Computed values

Q: What does r²SCAN give for an O atom (bonded to 3 In and 1 Zn; 3.14 Å from the defect) at an O vacancy (charge +2; the missing O was bonded to 4 In; nearest metals In at 2.2 Å, In at 2.4 Å, In at 2.6 Å, Ga at 2.7 Å and In at 2.8 Å) in a-In–Ga–Zn–O with cation ratio In:Ga:Zn = 2:3:1 (remark: such values missed their lab check; a learned potential made the glass)?
A: The quadrupole coupling C_Q of ¹⁷O is -1.80 MHz and the field-gradient asymmetry η is 0.59.

Q: What does r²SCAN with semicore states give for an O atom (bonded to 3 Ga at 1.84 to 1.91 Å) (the 3rd highest in coupling of 3 such) in amorphous In-Ga-Zn oxide (In:Ga:Zn = 1:4:1) (defect-free, quenched sample 4) (remark: such values missed their lab check; a learned potential made the glass)?
A: The quadrupole coupling C_Q of ¹⁷O is 3.96 MHz.

Task: estimate the r²SCAN result for an O atom (bonded to 1 In, 1 Ga and 1 Zn; 3.18 Å from the defect) at interstitial H (charge -1; as a hydroxyl; nearest metals Ga at 2.6 Å, In at 2.7 Å, In at 2.8 Å, In at 3.0 Å and In at 3.4 Å) in a-In–Ga–Zn–O with cation ratio In:Ga:Zn = 3:2:1 (remark: such values missed their lab check; a learned potential made the glass; it may ionize in a larger cell; metals trap two of the electrons, and in HSE06 such forms are almost never as stable as charge +1).
Answer: quadrupole coupling C_Q of ¹⁷O 4.80 MHz and field-gradient asymmetry η 0.45

Task: estimate the LAK on r²SCAN geometries result for an O atom (bonded to 4 Zn; 3.66 Å from the defect) at interstitial H (charge +1; as a hydroxyl; nearest metals Zn at 2.4 Å, Zn at 2.4 Å, Zn at 2.6 Å, In at 2.6 Å and In at 2.9 Å) in amorphous ternary oxide containing indium and zinc in a mole ratio of 1 to 3 (remark: such values missed their lab check; a learned potential made the glass).
Answer: quadrupole coupling C_Q of ¹⁷O -2.12 MHz

Q: What does HSE06 on r²SCAN geometries give for an O atom (bonded to 1 Ga and 2 Zn; 3.64 Å from the defect) at interstitial H (charge -1; as H on metal; nearest metals Zn at 1.7 Å, Zn at 1.7 Å, Ga at 2.9 Å, Zn at 3.2 Å and Zn at 3.2 Å) in amorphous ternary oxide containing gallium and zinc in a mole ratio of 1 to 5 (remark: such values missed their lab check; a learned potential made the glass; usually not the lowest form at this charge)?
A: The quadrupole coupling C_Q of ¹⁷O is 4.94 MHz.

Task: estimate the LAK on r²SCAN geometries result for an O atom (bonded to 2 In and 2 Zn at 2.03 to 2.25 Å) (the higher in coupling of 2 such) in amorphous ternary oxide containing indium and zinc in a mole ratio of 5 to 1 (quenched, defect-free, sample ID 5) (remark: such values missed their lab check; a learned potential made the glass).
Answer: quadrupole coupling C_Q of ¹⁷O 3.15 MHz

Q: What does r²SCAN with semicore states give for an O atom (bonded to 1 In, 1 Ga and 2 Zn at 1.82 to 2.11 Å) in a-In–Ga–Zn–O with cation ratio In:Ga:Zn = 2:1:2 (quenched, defect-free, sample ID 5) (remark: such values missed their lab check; a learned potential made the glass)?
A: The quadrupole coupling C_Q of ¹⁷O is -2.88 MHz.

Q: What does HSE06 on r²SCAN geometries give for an O atom (bonded to 2 In and 1 Ga; 2.59 Å from the defect) at two interstitial H from a split H2 (charge 0; as one H on metal and a hydroxyl; the metals nearest to either H are In at 1.7 Å, Zn at 2.5 Å, Ga at 2.6 Å, In at 2.6 Å and Ga at 3.0 Å) in a-In–Ga–Zn–O with cation ratio In:Ga:Zn = 2:1:1 (remark: such values missed their lab check; a learned potential made the glass; the structure isn't a minimum in HSE06)?
A: The quadrupole coupling C_Q of ¹⁷O is 4.53 MHz.